Relaxed structures from a DFT study of an O vacancy near the interface of SiO2 on Si(001) (model 3)

They can include metastable forms and reference structures, such as a clean host or a free molecule. Learned potentials proposed many of the starting structures, and made any amorphous part.

A reaction's end (H7O68Si133, charge +1), relaxed in r2SCAN:
208
Lattice="10.8886 0 0 0 10.8886 0 0.5359 0.1607 30.0152" pbc="T T T"
O 2.818 8.193 0.141
O 8.326 2.706 0.234
Si 4.401 4.108 0.621
Si 1.663 7.103 0.596
Si 3.938 9.315 0.617
Si 1.294 1.285 0.705
Si 9.144 9.099 0.737
Si 7.255 1.565 0.762
Si 9.441 3.777 0.818
Si 7.456 7.379 0.759
Si 2.823 5.412 1.839
Si 5.582 8.21 1.935
Si 2.838 0.036 1.961
Si 5.679 2.772 2.044
Si 8.33 5.52 1.957
Si 0.096 8.208 1.96
Si 8.304 10.846 2.088
Si 0.051 2.62 2.163
Si 4.233 1.388 3.321
Si 1.493 4.088 3.313
Si 4.225 6.764 3.253
Si 1.461 9.57 3.337
Si 6.987 4.166 3.388
Si 9.719 6.792 3.369
Si 6.845 9.567 3.402
Si 9.636 1.269 3.508
Si 2.856 8.155 4.627
Si 2.861 2.74 4.685
Si 8.296 2.74 4.749
Si 0.167 5.434 4.73
Si 5.562 5.471 4.713
Si 8.283 8.169 4.683
Si 5.537 0.043 4.759
Si 0.149 10.85 4.807
Si 1.507 1.378 6.084
Si 6.919 1.396 6.103
Si 4.214 4.098 6.068
Si 9.684 4.077 6.092
Si 1.524 6.818 6.059
Si 6.932 6.825 6.076
Si 4.177 9.519 6.056
Si 9.634 9.498 6.103
Si 5.566 2.751 7.448
Si 8.3 5.444 7.422
Si 2.865 5.46 7.44
Si 0.133 8.148 7.429
Si 5.56 8.187 7.431
Si 2.841 10.887 7.435
Si 8.289 10.901 7.444
Si 0.142 2.717 7.459
Si 4.201 1.377 8.778
Si 9.653 1.362 8.825
Si 1.508 4.084 8.799
Si 6.946 4.096 8.807
Si 4.22 6.821 8.82
Si 9.669 6.787 8.787
Si 1.472 9.527 8.795
Si 6.911 9.553 8.8
Si 11.026 5.425 10.149
Si 8.287 8.155 10.11
Si 5.547 10.935 10.148
Si 2.872 2.73 10.163
Si 8.291 2.733 10.188
Si 5.597 5.455 10.171
Si 2.837 8.187 10.17
Si 11.016 10.878 10.175
Si 1.514 1.361 11.513
Si 6.878 1.398 11.542
Si 4.243 4.089 11.536
Si 9.679 4.09 11.542
Si 1.496 6.772 11.514
Si 6.965 6.816 11.526
Si 9.619 9.495 11.487
Si 4.187 9.594 11.514
Si 10.947 8.083 12.826
Si 5.578 8.227 12.801
Si 8.218 10.847 12.809
Si 11.06 2.714 12.863
Si 2.903 5.451 12.89
Si 8.325 5.455 12.916
Si 2.846 10.928 12.942
Si 5.564 2.773 12.986
Si 9.599 1.319 14.072
Si 1.413 9.443 14.112
Si 1.563 4.059 14.237
Si 4.278 6.904 14.192
Si 6.884 9.521 14.248
Si 6.976 4.159 14.339
Si 9.661 6.784 14.34
Si 4.187 1.42 14.382
Si 10.881 10.755 15.387
Si 8.385 2.684 15.537
Si 2.785 8.167 15.501
Si 11.104 5.388 15.609
Si 5.751 5.754 15.634
Si 8.262 8.204 15.646
Si 5.599 10.919 15.666
Si 3.041 2.979 15.775
O 1.083 0.867 16.103
Si 10.12 3.637 16.799
Si 3.931 9.681 16.84
Si 7.277 1.163 16.931
Si 4.218 4.637 16.876
Si 1.791 6.566 16.906
Si 9.405 9.763 16.921
Si 0.826 1.991 17.244
O 2.339 2.599 17.269
Si 6.924 7.085 17.27
O 3.041 5.646 17.455
O 8.333 10.901 17.456
H 3.106 10.593 17.674
O 6.734 1.993 18.232
O 5.027 4.045 18.162
H 9.73 4 18.174
O 1.093 7.232 18.219
Si 5.469 8.676 18.192
O 9.988 8.999 18.254
O 11.187 1.183 18.543
Si 6.314 3.409 18.892
O 7.573 4.447 18.909
O 9.578 6.432 18.936
Si 10.627 7.683 18.965
Si 8.016 6.002 19.149
O 6.012 9.776 19.258
H 4.779 7.58 19.606
Si 10.914 1.207 20.132
O 5.849 3.133 20.397
O 9.323 1.145 20.496
O 11.038 8.105 20.47
O 4.684 0.79 20.73
O 0.667 2.575 20.668
O 7.757 6.302 20.734
Si 5.662 10.407 20.726
O 0.701 10.749 20.745
O 3.257 2.94 21.011
Si 4.724 2.339 21.236
Si 4.557 7.66 21.161
O 1.587 4.934 21.39
O 3.035 7.217 21.395
Si 10.94 9.42 21.414
O 7.046 10.85 21.379
O 4.891 9.196 21.501
Si 8.606 0.235 21.642
Si 1.779 3.314 21.567
O 9.361 9.694 21.673
O 5.542 6.659 21.909
Si 7.04 6.081 22.179
Si 2.329 6.043 22.297
O 6.982 4.529 22.633
O 5.223 2.49 22.768
O 0.81 9.161 22.805
O 8.744 0.975 23.057
O 1.523 2.8 23.07
O 3.5 5.258 23.086
O 1.37 6.696 23.402
O 7.69 6.954 23.369
Si 6.205 3.476 23.611
H 1.956 3.217 23.823
Si 0.669 8.042 23.963
O 10.02 7.7 24.213
Si 8.099 1.198 24.518
O 7.212 2.553 24.464
Si 3.916 5.117 24.641
O 5.329 4.346 24.654
Si 8.586 7.199 24.705
O 7.194 10.787 24.909
O 2.728 4.214 25.282
O 4.051 6.574 25.307
O 1.34 8.564 25.314
O 9.33 1.418 25.535
O 8.72 5.794 25.509
O 7.978 8.36 25.663
O 5.455 8.812 25.705
H 2.808 10.565 25.812
Si 6.896 9.544 25.92
O 0.762 2.688 26.151
Si 4.553 7.652 26.416
Si 2.142 9.417 26.436
Si 2.041 3.566 26.602
Si 10.167 2.228 26.652
O 9.359 3.599 26.985
Si 8.978 5.178 26.99
O 3.261 8.394 27.051
O 3.139 2.616 27.301
O 5.313 4.141 27.406
O 6.939 10.171 27.417
O 5.41 6.82 27.516
O 1.649 4.781 27.581
O 1.108 9.956 27.557
O 5.385 1.434 27.725
O 10.2 6.024 27.668
O 7.617 5.362 27.833
O 10.371 1.189 27.883
Si 4.583 2.811 27.999
Si 6.032 5.435 28.096
Si 6.159 0.221 28.485
Si 0.589 5.526 28.546
Si 11.033 10.76 28.579
O 9.919 9.736 29.174
O 1.381 6.728 29.279
H 7.703 7.305 29.341
O 5.102 10.181 29.289
O 7.22 0.919 29.476
O 4.418 3.106 29.584
O 10.912 4.446 29.596
H 2.346 2.379 29.715
O 5.764 5.352 29.698
O 0.962 0.324 29.893

A reaction's end (H7O68Si133, charge +1), relaxed in r2SCAN:
208
Lattice="10.8886 0 0 0 10.8886 0 0.5359 0.1607 30.0152" pbc="T T T"
O 2.817 8.198 0.127
O 8.325 2.713 0.229
Si 4.397 4.117 0.622
Si 1.658 7.111 0.589
Si 3.938 9.319 0.609
Si 1.298 1.295 0.703
Si 9.143 9.115 0.737
Si 7.252 1.575 0.764
Si 9.441 3.788 0.805
Si 7.46 7.389 0.763
Si 2.82 5.421 1.84
Si 5.582 8.218 1.936
Si 2.839 0.038 1.959
Si 5.675 2.779 2.045
Si 8.334 5.526 1.958
Si 0.096 8.217 1.959
Si 8.301 10.856 2.092
Si 0.053 2.632 2.156
Si 4.235 1.388 3.326
Si 1.496 4.092 3.318
Si 4.228 6.769 3.257
Si 1.465 9.572 3.341
Si 6.991 4.169 3.39
Si 9.724 6.796 3.373
Si 6.847 9.571 3.408
Si 9.641 1.278 3.507
Si 2.86 8.156 4.636
Si 2.863 2.741 4.692
Si 0.171 5.437 4.738
Si 5.566 5.472 4.719
Si 8.287 8.17 4.692
Si 5.539 0.043 4.769
Si 8.3 2.742 4.755
Si 0.153 10.854 4.81
Si 1.512 1.375 6.095
Si 6.927 1.394 6.114
Si 4.221 4.095 6.078
Si 9.689 4.076 6.102
Si 1.531 6.816 6.071
Si 6.938 6.822 6.087
Si 4.183 9.517 6.069
Si 9.642 9.499 6.111
Si 8.306 5.44 7.437
Si 0.14 8.146 7.443
Si 5.566 8.181 7.447
Si 2.846 10.882 7.449
Si 0.147 2.714 7.472
Si 5.573 2.748 7.462
Si 2.873 5.456 7.454
Si 8.296 10.898 7.459
Si 4.211 1.369 8.793
Si 9.662 1.356 8.844
Si 1.517 4.076 8.815
Si 6.954 4.09 8.826
Si 4.228 6.813 8.841
Si 9.679 6.781 8.802
Si 1.481 9.521 8.816
Si 6.922 9.544 8.817
Si 8.297 8.145 10.131
Si 2.88 2.719 10.181
Si 8.298 2.725 10.211
Si 5.605 5.445 10.196
Si 11.037 5.418 10.167
Si 2.845 8.178 10.195
Si 5.556 10.925 10.166
Si 11.023 10.87 10.199
Si 1.529 1.347 11.539
Si 1.504 6.761 11.54
Si 9.628 9.483 11.515
Si 4.203 9.581 11.539
Si 6.887 1.383 11.567
Si 4.254 4.07 11.56
Si 9.692 4.082 11.563
Si 6.977 6.806 11.552
Si 5.596 8.217 12.835
Si 8.22 10.827 12.839
Si 11.073 2.704 12.886
Si 2.919 5.438 12.911
Si 8.338 5.444 12.943
Si 10.956 8.07 12.861
Si 5.568 2.748 13.017
Si 2.864 10.914 12.97
Si 9.613 1.299 14.088
Si 1.442 9.419 14.142
Si 4.3 6.88 14.219
Si 1.58 4.049 14.261
Si 6.889 9.512 14.298
Si 4.211 1.383 14.43
Si 6.989 4.136 14.358
Si 9.659 6.781 14.383
Si 10.9 10.733 15.399
Si 2.823 8.15 15.535
Si 8.386 2.651 15.555
Si 11.114 5.379 15.634
Si 5.784 5.736 15.662
Si 8.244 8.183 15.714
Si 5.587 10.869 15.747
Si 3.059 2.958 15.797
O 1.091 0.856 16.116
Si 10.118 3.624 16.803
Si 4.252 4.611 16.886
Si 1.83 6.537 16.915
Si 9.428 9.747 16.94
Si 7.291 1.127 16.966
Si 3.998 9.566 16.954
Si 0.83 1.989 17.242
O 2.342 2.592 17.29
Si 6.895 7.078 17.34
O 3.072 5.614 17.482
O 8.384 10.898 17.493
H 3.094 10.48 17.708
O 5.075 4.032 18.174
H 9.74 3.984 18.183
O 6.784 1.98 18.269
O 1.172 7.197 18.275
O 10.06 8.997 18.276
O 11.183 1.186 18.548
Si 5.34 8.465 18.509
Si 6.355 3.396 18.914
O 7.615 4.429 18.985
O 9.636 6.437 18.99
Si 10.686 7.677 18.97
Si 8.057 5.999 19.154
O 6.027 9.812 19.248
Si 10.881 1.231 20.122
O 5.85 3.107 20.409
O 9.294 1.157 20.488
O 11.207 8.132 20.469
H 2.311 7.549 20.586
O 4.643 0.781 20.745
O 0.623 2.604 20.669
O 7.813 6.333 20.746
Si 5.65 10.417 20.708
Si 4.712 7.71 20.772
O 0.688 10.794 20.768
O 3.24 2.95 20.978
O 3.025 7.168 21.147
Si 4.703 2.331 21.223
O 1.584 4.929 21.402
Si 10.927 9.455 21.397
O 7.011 10.883 21.414
O 4.879 9.173 21.467
O 9.326 9.654 21.543
Si 8.584 0.214 21.612
Si 1.768 3.293 21.551
O 5.477 6.623 21.676
Si 6.971 6.099 22.112
Si 2.34 6.017 22.292
O 6.912 4.553 22.582
O 5.16 2.504 22.768
O 0.731 9.227 22.831
O 8.803 0.877 23.057
O 1.534 2.792 23.059
O 3.562 5.351 23.063
O 1.422 6.805 23.311
O 7.532 6.971 23.36
Si 6.185 3.478 23.569
H 1.995 3.179 23.811
Si 0.593 8.058 23.939
O 9.957 7.604 24.069
O 7.243 2.556 24.356
Si 8.114 1.194 24.483
O 5.328 4.333 24.646
Si 3.94 5.139 24.639
Si 8.512 7.197 24.647
O 7.173 10.821 24.905
O 2.715 4.253 25.236
O 4.076 6.588 25.306
O 1.198 8.514 25.341
O 9.327 1.443 25.513
O 8.665 5.813 25.482
O 7.987 8.4 25.603
O 5.454 8.833 25.722
H 2.711 10.512 25.692
Si 6.895 9.57 25.912
O 0.755 2.723 26.129
Si 4.545 7.676 26.422
Si 2.071 9.398 26.399
Si 10.159 2.255 26.634
Si 2.037 3.6 26.574
O 9.34 3.624 26.952
Si 8.959 5.205 26.966
O 3.217 8.4 27.002
O 3.146 2.656 27.261
O 5.316 4.167 27.397
O 6.949 10.192 27.409
O 5.385 6.846 27.535
O 1.087 9.981 27.537
O 1.646 4.814 27.551
O 10.196 6.043 27.626
O 5.376 1.449 27.719
O 7.609 5.398 27.823
O 10.366 1.216 27.864
Si 4.583 2.833 27.986
Si 6.025 5.46 28.101
Si 6.157 0.236 28.481
Si 0.576 5.546 28.524
Si 11.02 10.787 28.571
O 9.911 9.763 29.171
O 1.369 6.739 29.27
H 7.708 7.316 29.344
O 5.103 10.184 29.275
O 7.213 0.935 29.472
O 4.41 3.129 29.568
O 10.889 4.458 29.561
H 2.357 2.386 29.714
O 5.766 5.362 29.701
O 0.963 0.347 29.874

A reaction's end (H7O68Si133, charge +1), relaxed in r2SCAN:
208
Lattice="10.8886 0 0 0 10.8886 0 0.5359 0.1607 30.0152" pbc="T T T"
O 2.824 8.2 0.128
O 8.331 2.715 0.222
Si 4.393 4.118 0.611
Si 1.666 7.114 0.592
Si 3.946 9.32 0.611
Si 1.308 1.286 0.7
Si 9.145 9.116 0.732
Si 7.257 1.578 0.758
Si 9.45 3.788 0.797
Si 7.462 7.391 0.76
Si 2.822 5.42 1.838
Si 8.338 5.525 1.95
Si 5.585 8.216 1.937
Si 2.846 0.037 1.962
Si 5.673 2.778 2.035
Si 0.097 8.217 1.956
Si 0.057 2.628 2.148
Si 8.301 10.856 2.087
Si 4.237 1.389 3.325
Si 1.495 4.09 3.314
Si 4.228 6.768 3.256
Si 1.464 9.572 3.339
Si 6.988 4.169 3.38
Si 9.722 6.795 3.369
Si 6.847 9.572 3.406
Si 9.64 1.278 3.501
Si 2.856 8.154 4.634
Si 2.86 2.739 4.69
Si 8.295 2.74 4.748
Si 0.166 5.434 4.734
Si 5.564 5.469 4.716
Si 8.284 8.168 4.689
Si 5.537 0.042 4.767
Si 0.148 10.852 4.807
Si 1.506 1.374 6.092
Si 6.922 1.393 6.111
Si 4.215 4.094 6.076
Si 9.681 4.074 6.098
Si 1.524 6.813 6.068
Si 6.932 6.821 6.084
Si 4.177 9.515 6.067
Si 9.636 9.497 6.109
Si 8.297 5.436 7.434
Si 11.02 8.142 7.44
Si 5.557 8.178 7.445
Si 2.837 10.879 7.447
Si 0.137 2.711 7.469
Si 5.564 2.744 7.46
Si 2.864 5.452 7.452
Si 8.288 10.894 7.457
Si 4.2 1.365 8.791
Si 9.652 1.353 8.842
Si 1.506 4.073 8.813
Si 6.943 4.087 8.824
Si 4.217 6.81 8.839
Si 9.667 6.778 8.801
Si 1.469 9.518 8.813
Si 6.911 9.541 8.815
Si 8.284 8.141 10.13
Si 2.867 2.714 10.18
Si 8.285 2.72 10.209
Si 5.591 5.439 10.194
Si 11.022 5.413 10.166
Si 2.831 8.174 10.193
Si 5.542 10.919 10.165
Si 11.01 10.864 10.197
Si 1.514 1.342 11.537
Si 1.487 6.757 11.539
Si 6.96 6.802 11.55
Si 9.614 9.478 11.515
Si 4.186 9.576 11.539
Si 6.87 1.379 11.563
Si 4.238 4.066 11.559
Si 9.676 4.077 11.563
Si 5.573 8.207 12.834
Si 8.2 10.821 12.834
Si 11.055 2.695 12.884
Si 2.898 5.432 12.911
Si 8.319 5.439 12.942
Si 10.94 8.065 12.863
Si 5.55 2.741 13.015
Si 2.845 10.908 12.97
Si 9.592 1.291 14.084
Si 1.426 9.412 14.147
Si 4.274 6.874 14.222
Si 1.559 4.042 14.26
Si 6.866 9.507 14.292
Si 4.19 1.377 14.431
Si 6.967 4.131 14.356
Si 9.639 6.773 14.381
Si 10.877 10.725 15.399
Si 8.365 2.646 15.549
Si 2.802 8.143 15.547
Si 11.093 5.371 15.633
Si 5.751 5.721 15.663
Si 8.221 8.181 15.705
Si 5.562 10.857 15.746
Si 3.039 2.954 15.798
O 1.069 0.857 16.103
Si 10.096 3.616 16.802
Si 4.217 4.608 16.902
Si 1.792 6.538 16.928
Si 9.399 9.743 16.941
Si 7.263 1.124 16.954
Si 3.979 9.558 16.97
Si 0.81 1.98 17.239
O 2.322 2.582 17.29
Si 6.856 7.079 17.32
O 3.036 5.612 17.488
O 8.356 10.901 17.486
H 3.074 10.482 17.711
O 5.032 4.034 18.202
H 9.704 3.973 18.18
O 6.745 1.979 18.254
O 1.103 7.204 18.255
O 10 8.985 18.277
O 11.172 1.167 18.539
Si 5.319 8.453 18.532
Si 6.318 3.383 18.919
O 7.573 4.423 19
O 9.588 6.412 18.968
Si 10.633 7.667 18.981
Si 8.014 5.995 19.111
O 6.023 9.793 19.264
Si 10.904 1.21 20.119
O 5.842 3.074 20.422
O 9.319 1.168 20.5
O 11.039 8.099 20.497
O 0.672 2.579 20.651
O 7.736 6.37 20.711
Si 5.685 10.38 20.739
O 0.689 10.758 20.75
O 4.65 0.728 20.807
Si 4.583 7.711 20.779
O 3.266 2.921 21.057
O 3.101 7.17 21.189
Si 4.722 2.283 21.262
O 1.624 4.922 21.402
Si 10.92 9.433 21.41
O 7.037 10.899 21.414
O 4.986 9.107 21.518
Si 8.603 0.259 21.642
Si 1.776 3.294 21.566
O 9.34 9.706 21.665
O 5.466 6.532 21.782
Si 7.079 6.062 22.137
Si 2.36 6.11 22.183
H 4.762 6.005 22.339
O 6.968 4.526 22.608
O 5.221 2.476 22.797
O 0.774 9.202 22.823
O 3.63 5.423 23.019
O 8.771 0.997 23.059
O 1.486 2.799 23.069
O 1.456 6.765 23.321
O 7.607 6.965 23.357
Si 6.212 3.465 23.61
H 1.901 3.223 23.827
Si 0.655 8.039 23.932
O 10.014 7.596 24.108
Si 8.123 1.219 24.516
O 7.24 2.584 24.47
O 5.325 4.372 24.619
Si 3.93 5.167 24.631
Si 8.569 7.203 24.67
O 7.2 10.822 24.903
O 2.696 4.286 25.195
O 4.077 6.608 25.302
O 1.267 8.506 25.33
O 9.349 1.432 25.537
O 8.677 5.809 25.493
O 8.015 8.405 25.605
O 5.482 8.829 25.707
H 2.736 10.534 25.713
Si 6.918 9.573 25.909
O 0.77 2.734 26.119
Si 4.568 7.687 26.423
Si 2.101 9.405 26.402
Si 10.184 2.256 26.646
Si 2.049 3.618 26.551
O 9.36 3.623 26.963
Si 8.979 5.202 26.977
O 3.256 8.42 27.018
O 3.178 2.679 27.208
O 5.353 4.164 27.382
O 6.957 10.192 27.407
O 1.667 4.822 27.543
O 5.413 6.842 27.52
O 1.095 9.968 27.532
O 10.217 6.046 27.623
O 5.38 1.446 27.714
O 7.634 5.399 27.838
O 10.407 1.224 27.877
Si 4.599 2.84 27.967
Si 6.047 5.459 28.1
Si 6.164 0.237 28.479
Si 0.595 5.548 28.522
Si 11.039 10.777 28.573
O 9.916 9.764 29.165
O 1.385 6.741 29.267
H 7.704 7.325 29.341
O 5.113 10.185 29.276
O 7.223 0.942 29.462
O 4.401 3.144 29.544
O 10.904 4.456 29.553
H 2.359 2.368 29.696
O 5.768 5.365 29.694
O 0.984 0.32 29.881

A reaction's end (H7O68Si133, charge +1), relaxed in r2SCAN:
208
Lattice="10.8886 0 0 0 10.8886 0 0.5359 0.1607 30.0152" pbc="T T T"
O 2.826 8.193 0.137
O 8.329 2.709 0.227
Si 4.395 4.11 0.598
Si 1.668 7.106 0.594
Si 3.95 9.311 0.612
Si 1.308 1.276 0.694
Si 9.15 9.107 0.73
Si 7.256 1.567 0.752
Si 9.446 3.782 0.804
Si 7.463 7.383 0.761
Si 2.825 5.41 1.836
Si 5.586 8.207 1.94
Si 2.847 0.031 1.96
Si 5.672 2.771 2.029
Si 8.333 5.518 1.956
Si 0.098 8.209 1.959
Si 0.055 2.616 2.147
Si 8.301 10.847 2.085
Si 4.236 1.385 3.322
Si 1.494 4.082 3.31
Si 4.226 6.758 3.256
Si 1.464 9.567 3.338
Si 6.984 4.16 3.381
Si 9.721 6.789 3.371
Si 6.848 9.565 3.406
Si 9.638 1.27 3.501
Si 2.855 8.148 4.633
Si 2.858 2.733 4.688
Si 8.293 2.733 4.748
Si 0.166 5.426 4.731
Si 5.561 5.462 4.717
Si 8.282 8.162 4.69
Si 5.535 0.037 4.764
Si 0.146 10.845 4.808
Si 1.504 1.369 6.091
Si 6.919 1.387 6.11
Si 4.211 4.088 6.076
Si 9.68 4.069 6.097
Si 1.522 6.808 6.066
Si 6.93 6.815 6.084
Si 4.175 9.511 6.065
Si 9.632 9.492 6.11
Si 8.296 5.431 7.433
Si 11.017 8.137 7.439
Si 5.555 8.173 7.444
Si 2.834 10.874 7.445
Si 0.135 2.706 7.469
Si 5.561 2.739 7.458
Si 2.86 5.448 7.452
Si 8.282 10.888 7.458
Si 9.646 1.349 8.839
Si 4.196 1.363 8.79
Si 1.502 4.07 8.814
Si 6.94 4.083 8.821
Si 4.213 6.807 8.838
Si 9.665 6.774 8.8
Si 1.466 9.514 8.811
Si 6.905 9.536 8.819
Si 8.283 8.136 10.132
Si 2.865 2.712 10.18
Si 8.281 2.717 10.206
Si 5.588 5.436 10.191
Si 11.019 5.41 10.168
Si 2.825 8.17 10.191
Si 5.532 10.915 10.167
Si 11.005 10.861 10.193
Si 1.504 1.342 11.531
Si 1.486 6.754 11.541
Si 6.958 6.795 11.549
Si 9.615 9.474 11.515
Si 4.171 9.575 11.542
Si 6.867 1.375 11.559
Si 4.238 4.066 11.559
Si 9.67 4.074 11.561
Si 5.57 8.207 12.823
Si 8.199 10.82 12.831
Si 11.055 2.7 12.882
Si 2.9 5.432 12.913
Si 8.313 5.429 12.946
Si 10.937 8.06 12.867
Si 5.549 2.736 13.012
Si 2.817 10.904 12.973
Si 9.59 1.295 14.078
Si 4.28 6.88 14.219
Si 1.4 9.412 14.171
Si 1.554 4.048 14.263
Si 6.862 9.504 14.282
Si 4.167 1.383 14.412
Si 6.964 4.119 14.365
Si 9.634 6.767 14.381
Si 10.838 10.734 15.422
Si 2.817 8.156 15.547
Si 8.394 2.651 15.56
Si 11.099 5.383 15.639
Si 5.754 5.721 15.661
Si 8.206 8.169 15.699
Si 5.545 10.867 15.712
Si 3.037 2.958 15.795
O 1.067 0.831 16.113
Si 10.128 3.618 16.811
Si 7.229 1.141 16.918
Si 4.213 4.616 16.896
Si 1.802 6.56 16.926
Si 4.009 9.561 16.984
Si 9.345 9.734 16.96
Si 0.823 1.968 17.24
O 2.339 2.559 17.287
Si 6.885 7.043 17.342
O 3.041 5.627 17.489
O 8.179 10.797 17.567
H 3.108 10.468 17.749
O 6.703 1.958 18.239
H 9.759 3.95 18.199
O 5.037 4.035 18.182
O 1.123 7.277 18.226
O 9.957 8.993 18.292
O 11.151 1.164 18.53
Si 5.272 8.318 18.525
H 6.932 10.166 18.742
Si 6.333 3.397 18.892
O 7.618 4.394 18.893
O 9.639 6.4 18.895
Si 10.645 7.681 18.975
Si 8.082 5.949 19.136
O 6.163 9.792 19.255
Si 10.935 1.245 20.123
O 5.894 3.135 20.408
O 9.351 1.224 20.522
O 11.04 8.124 20.483
O 0.719 2.619 20.597
O 4.697 0.814 20.698
O 7.919 6.215 20.741
O 0.706 10.783 20.744
Si 4.663 7.695 20.839
Si 5.703 10.47 20.774
O 3.289 2.968 20.986
Si 4.745 2.365 21.229
O 3.15 7.215 21.16
O 1.657 4.991 21.301
O 4.96 9.206 21.425
Si 10.935 9.455 21.404
O 7.079 10.964 21.377
Si 1.807 3.376 21.511
O 5.621 6.682 21.645
O 9.348 9.739 21.632
Si 8.649 0.305 21.663
Si 7.056 6.085 22.114
Si 2.442 6.121 22.152
O 6.937 4.553 22.628
O 5.23 2.476 22.765
O 0.765 9.237 22.822
O 1.514 2.884 23.013
O 3.575 5.334 23.008
O 8.79 1.004 23.09
O 1.488 6.804 23.248
O 7.647 6.966 23.338
Si 6.189 3.49 23.61
H 1.902 3.329 23.776
Si 0.683 8.038 23.906
O 10.048 7.588 24.109
Si 8.105 1.231 24.536
O 7.218 2.584 24.457
O 5.283 4.328 24.65
Si 3.905 5.159 24.581
Si 8.591 7.196 24.648
O 7.193 10.82 24.901
O 2.676 4.295 25.211
O 4.068 6.601 25.27
O 1.3 8.51 25.303
O 8.697 5.811 25.495
O 9.322 1.441 25.567
O 8.038 8.405 25.588
O 5.496 8.808 25.694
H 2.752 10.543 25.727
Si 6.928 9.555 25.899
O 0.767 2.721 26.131
Si 4.567 7.663 26.392
Si 2.117 9.399 26.392
Si 2.05 3.61 26.552
Si 10.182 2.257 26.662
O 9.369 3.627 26.988
Si 8.987 5.209 26.978
O 3.27 8.413 27.008
O 3.181 2.669 27.211
O 5.382 4.134 27.391
O 6.962 10.174 27.401
O 5.403 6.818 27.5
O 1.099 9.951 27.523
O 1.667 4.796 27.57
O 10.223 6.049 27.636
O 5.378 1.424 27.716
O 7.641 5.408 27.841
O 10.408 1.214 27.888
Si 4.604 2.823 27.962
Si 6.051 5.448 28.088
Si 6.171 0.218 28.472
Si 0.598 5.54 28.529
Si 11.048 10.763 28.565
O 9.925 9.752 29.168
O 1.389 6.735 29.274
H 7.701 7.316 29.344
O 5.126 10.168 29.283
O 7.228 0.927 29.459
O 4.404 3.128 29.544
O 10.902 4.462 29.574
H 2.358 2.367 29.699
O 5.766 5.361 29.688
O 0.998 0.301 29.876
